Computed values

(21$\bar{3}$1) twin in hcp Ru doped with P at the boundary (one solute atom per 0.93 nm²) was studied in DFT-r2SCAN (remark: not checked against measurements; the host has moments that may be an artifact), where its ΔE$_{seg}$,FS from substitutional bulk Ru, minimum-energy site on either fracture surface, negative if bound equals -3.35 eV.